{"formula": "amorphous In-Zn-O with In:Zn = 1:2", "case": "Zn atom (neighbours O at 1.83, 1.83 and 2.00 Å; nearest metal Zn at 2.98 Å; 2.14 Å from the defect) at an O vacancy (charge +2; the missing O was bonded to 1 In and 3 Zn; nearest metals Zn at 2.1 Å, Zn at 2.3 Å, In at 2.6 Å, Zn at 2.9 Å and Zn at 2.9 Å)", "xc": "r²SCAN", "remark": "not checked against measurements; a learned potential made the glass; without the cell's charged background, about 0.2 eV higher per unit of positive charge; with the core hole its sign may differ", "initial-state Zn 1s core-level binding energy shift relative to the Zn average in the defect-free film [eV]": 1.07, "initial-state Zn 1s core-level shift (CLS) from the same atom's binding energy in the pristine structure [eV]": 0.98}
{"formula": "amorphous InGaZnO4", "case": "Zn atom (bonded to 5 O; 3.72 Å from the defect) at an O vacancy with one H 3.4 Å away (charge -1; as H on metal; the missing O was bonded to 3 In and 1 Ga; the metals nearest to the vacant site are Ga at 1.5 Å, Zn at 1.9 Å, Ga at 2.2 Å, Zn at 3.2 Å and Ga at 3.3 Å)", "xc": "r²SCAN", "remark": "not checked against measurements; a learned potential made the glass; metals trap two of the electrons, and in HSE06 such forms are almost never as stable as charge +1; without the cell's charged background, about 0.2 eV higher per unit of positive charge; with the core hole its sign may differ", "initial-state Zn 1s core-level binding energy shift relative to the Zn average in the defect-free film [eV]": 0.07, "initial-state Zn 1s core-level shift (CLS) from the same atom's binding energy in the pristine structure [eV]": -0.18}
{"formula": "a-InGaZnO (In:Ga:Zn = 2:1:3)", "case": "Zn atom (bonded to 3 O; to 4 O without the defect; 2.39 Å from the defect) at an O vacancy (charge +2; the missing O was bonded to 1 Ga and 3 Zn; nearest metals Zn at 2.3 Å, Zn at 2.4 Å, Zn at 2.6 Å, Ga at 3.0 Å and Zn at 3.4 Å)", "xc": "r²SCAN", "remark": "not checked against measurements; a learned potential made the glass; without the cell's charged background, about 0.2 eV higher per unit of positive charge; with the core hole its sign may differ", "initial-state Zn 1s core-level binding energy shift relative to the Zn average in the defect-free film [eV]": 0.65, "initial-state Zn 1s core-level shift (CLS) from the same atom's binding energy in the pristine structure [eV]": 0.99}
{"formula": "amorphous Ga-Zn oxide (Ga:Zn = 2:1)", "case": "Zn atom (bonded to 4 O; 2.60 Å from the defect) at interstitial H (charge +1; as a hydroxyl; nearest metals Ga at 2.3 Å, Ga at 2.4 Å, Ga at 2.6 Å, Zn at 2.6 Å and Zn at 3.0 Å)", "xc": "r²SCAN", "remark": "not checked against measurements; a learned potential made the glass; without the cell's charged background, about 0.2 eV higher per unit of positive charge; with the core hole its sign may differ", "initial-state Zn 1s core-level binding energy shift relative to the Zn average in the defect-free film [eV]": 0.10, "initial-state Zn 1s core-level shift (CLS) from the same atom's binding energy in the pristine structure [eV]": 0.27}
{"formula": "amorphous In-Ga-Zn oxide (In:Ga:Zn = 1:3:6)", "case": "Zn atom (bonded to 4 O; 3.65 Å from the defect) at interstitial H (charge +1; as a hydroxyl; nearest metals Ga at 2.4 Å, Ga at 2.5 Å, Zn at 2.6 Å, Zn at 2.7 Å and Ga at 2.9 Å)", "xc": "r²SCAN", "remark": "not checked against measurements; a learned potential made the glass; without the cell's charged background, about 0.2 eV higher per unit of positive charge; with the core hole its sign may differ", "initial-state Zn 1s core-level binding energy shift relative to the Zn average in the defect-free film [eV]": 0.19, "initial-state Zn 1s core-level shift (CLS) from the same atom's binding energy in the pristine structure [eV]": 0.03}
{"formula": "a-InGaZnO (In:Ga:Zn = 1:1:4)", "case": "Zn atom (bonded to 4 O; 3.26 Å from the defect) at an O vacancy holding one H (charge +1; as H on metal; the missing O was bonded to 2 In and 2 Zn; nearest metals In at 1.9 Å, Zn at 2.0 Å, Zn at 2.2 Å, In at 3.0 Å and Ga at 3.0 Å)", "xc": "r²SCAN", "remark": "not checked against measurements; a learned potential made the glass; without the cell's charged background, about 0.2 eV higher per unit of positive charge; with the core hole its sign may differ", "initial-state Zn 1s core-level binding energy shift relative to the Zn average in the defect-free film [eV]": 0.58, "initial-state Zn 1s core-level shift (CLS) from the same atom's binding energy in the pristine structure [eV]": 0.24}
{"formula": "a-InGaZnO (In:Ga:Zn = 4:1:1)", "case": "Zn atom (bonded to 4 O; 2.31 Å from the defect) at an O vacancy holding two H (charge 0; as two H on metals; the missing O was bonded to 3 In; nearest metals In at 2.1 Å, In at 2.2 Å, In at 2.2 Å, In at 3.0 Å and In at 3.4 Å)", "xc": "r²SCAN", "remark": "not checked against measurements; a learned potential made the glass; with the core hole its sign may differ", "initial-state Zn 1s core-level binding energy shift relative to the Zn average in the defect-free film [eV]": 0.22, "initial-state Zn 1s core-level shift (CLS) from the same atom's binding energy in the pristine structure [eV]": 0.09}
{"formula": "amorphous Ga-Zn-O with Ga:Zn = 1:1", "case": "Zn atom (bonded to 4 O; 3.61 Å from the defect) at interstitial H (charge -1; as a hydroxyl; nearest metals Zn at 2.3 Å, Zn at 2.5 Å, Zn at 2.6 Å, Zn at 2.6 Å and Ga at 2.8 Å)", "xc": "r²SCAN", "remark": "not checked against measurements; a learned potential made the glass; metals trap two of the electrons; without the cell's charged background, about 0.2 eV higher per unit of positive charge; with the core hole its sign may differ", "initial-state Zn 1s core-level binding energy shift relative to the Zn average in the defect-free film [eV]": -0.22, "initial-state Zn 1s core-level shift (CLS) from the same atom's binding energy in the pristine structure [eV]": -0.02}